According to DFT-HSE06, Ca2FePtO6 (C2/m) has a max abs(m) in Fe atomic spheres of 3.96 μB, a max abs(m) in Pt atomic spheres of 0.34 μB and a max abs(m) in O atomic spheres of 0.23 μB. At the DFT-HSE06 level, RbCrVI6 (P312) shows a max abs(m) in Cr atomic spheres of 3.22 μB and a max abs(m) in V atomic spheres of 2.67 μB. According to DFT-HSE06, CoTa2F12 (P-1) has a max abs(m) in Co atomic spheres of 2.66 μB. According to DFT-HSE06, Ac2MgVO6 (R-3) has a max abs(m) in V atomic spheres of 0.79 μB. At the DFT-HSE06 level, Ag2F3 (R-3c) shows a max abs(m) in Ag atomic spheres of 0.32 μB and a max abs(m) in F atomic spheres of 0.13 μB. According to DFT-HSE06, Rb6AgF8 (P-1) has a max abs(m) in Ag atomic spheres of 0.61 μB. At the DFT-HSE06 level, Rb2AgFeCl6 (Fm-3m) shows a max abs(m) in Fe atomic spheres of 4.08 μB. At the DFT-HSE06 level, CuCoAlO4 (P4122) shows a max abs(m) in Cu atomic spheres of 0.78 μB. At the DFT-HSE06 level, K4AgZn3F12 (Im-3m) shows a max abs(m) in Ag atomic spheres of 0.62 μB. At the DFT-HSE06 level, Ni5GeS2 (I4/mmm) shows a max abs(m) in Ni atomic spheres of 0.57 μB. According to DFT-HSE06, Li2CaMnI6 (R3) has a max abs(m) in Mn atomic spheres of 4.63 μB. At the DFT-HSE06 level, PaP2O6F2 (P-3m1) shows a max abs(m) in Pa atomic spheres of 0.81 μB. According to DFT-HSE06, orthorhombic yttrium barium copper oxide has a max abs(m) in Cu atomic spheres of 0.67 μB. According to DFT-HSE06, Li2FeV(P2O7)2 (P1) has a max abs(m) in Fe atomic spheres of 4.08 μB and a max abs(m) in V atomic spheres of 1.55 μB. At the DFT-HSE06 level, Cs2KCoCl6 (Immm) shows a max abs(m) in Co atomic spheres of 3.08 μB and a max abs(m) in Cl atomic spheres of 0.12 μB. At the DFT-HSE06 level, Sr2TcO3N (Cmcm) shows a max abs(m) in Tc atomic spheres of 0.75 μB and a max abs(m) in N atomic spheres of 0.30 μB. According to DFT-HSE06, NaSr2RuO6 (P21/c) has a max abs(m) in Ru atomic spheres of 0.50 μB and a max abs(m) in O atomic spheres of 0.14 μB. At the DFT-HSE06 level, strontium diazenide (SrN2) (P4_2/mnm) shows a max abs(m) in N atomic spheres of 0.29 μB. At the DFT-HSE06 level, Ce2Ge3O9 (P-1) shows a max abs(m) in Ce atomic spheres of 0.94 μB. According to DFT-HSE06, K2InVBr6 (P-1) has a max abs(m) in V atomic spheres of 1.88 μB. According to DFT-HSE06, Ce4O3N (Pm-3m) has a max abs(m) in Ce atomic spheres of 0.96 μB. According to DFT-HSE06, Ag2FeInO4 (P-3m1) has a max abs(m) in Fe atomic spheres of 4.08 μB. According to DFT-HSE06, Pa2F9 (I-43m) has a max abs(m) in Pa atomic spheres of 0.41 μB. According to DFT-HSE06, Li4UF8 (Pnma) has a max abs(m) in U atomic spheres of 1.67 μB. At the DFT-HSE06 level, ZnNi3(P2O7)2 (P2_1/c) shows a max abs(m) in Ni atomic spheres of 1.74 μB. According to DFT-HSE06, Na2CuMnF8 (C2/m) has a max abs(m) in Mn atomic spheres of 2.53 μB and a max abs(m) in Cu atomic spheres of 0.79 μB. At the DFT-HSE06 level, MnGaIrO6 (C2/c) shows a max abs(m) in Mn atomic spheres of 3.34 μB, a max abs(m) in Ir atomic spheres of 1.02 μB and a max abs(m) in O atomic spheres of 0.32 μB. At the DFT-HSE06 level, Cs2MnI2Cl2 (C2/m) shows a max abs(m) in Mn atomic spheres of 4.37 μB. According to DFT-HSE06, Cs3ZnF6 (C2/m) has a max abs(m) in Zn atomic spheres of 0.28 μB and a max abs(m) in F atomic spheres of 0.23 μB. At the DFT-HSE06 level, MgNi2O4 (Pnma) shows a max abs(m) in Ni atomic spheres of 1.23 μB and a max abs(m) in O atomic spheres of 0.16 μB. According to DFT-HSE06, Sr2BiCu3O6 (P4/mmm) has a max abs(m) in Cu atomic spheres of 0.69 μB. At the DFT-HSE06 level, Na2CoCl2F2 (C2/m) shows a max abs(m) in Co atomic spheres of 2.57 μB.